Simulation summary

W-Pt-Ni compound WPt₂Ni₂ in C2/m, monoclinic, (0 0 1) slab, film thickness 8.6 Å
functional: r2SCAN meta-GGA
surface energy: 2.55 J/m²

Mg-Y-Al compound MgYAl₄ in P3̄m1, trigonal, (101̄0) slab, film thickness 9.5 Å
functional: PET-OMat-S (machine-learned potential)
surface energy: 0.97 J/m²

orthorhombic perovskite calcium zirconate(0 0 1) surface, film thickness 11.1 Å
functional: GGA-PBEsol
surface energy: 1.22 J/m²

lithium azide (LiN3) in C2/m, (010) surface, 6.6 Å film
functional: optB86b-vdW
remark: doubtful: it includes the strain energy of another functional's geometry
surface energy: 0.34 J/m²

Sc3HfC2S2 in P3m1, (11-20) surface, 5.1 Å film
functional: PET-OMat-S (machine-learned potential)
surface energy: 1.90 J/m²

GaB4As5 in Imm2, (100) surface, 6.9 Å film
functional: GGA-PBEsol
surface energy: 1.18 J/m²

zirconium vanadium nitride Zr₂VN₂ in C2/m, monoclinic, (1 0 0) slab, film thickness 9.0 Å
functional: r2SCAN meta-GGA
surface energy: 2.59 J/m²

SrPtGe3 in I4mm, (100) surface, 6.7 Å film
functional: r2SCAN meta-GGA
surface energy: 0.81 J/m²